a free-standing (101) film of 6 cation layers cut from tetragonal (P42/nmc) ZrO2, indexed on a 3.6 × 3.6 × 5.2 Å cell, with 2 H2O taken up on each face, doped with 2 N for O and 1 O vacancy per 45 Å² cell, dopants in the second cation layer by PBEsol on r2SCAN+rVV10 geometries (remark: not checked against measurements; includes a lasting rearrangement of the host) → solution energy (taking up NH3 and giving off H2O) 2.236 eV per N
a free-standing (101) film of 6 cation layers cut from anatase (I41/amd) TiO2, 2×1 cell, bare, doped with 2 N for O and 1 O vacancy per 39 Å² cell, dopants in the middle layers by PBEsol on r2SCAN+rVV10 geometries (remark: not checked against measurements) → solution energy (taking up NH3 and giving off H2O) 2.397 eV per N, magnitude of the change on doping in the vacuum-level step 0.06 eV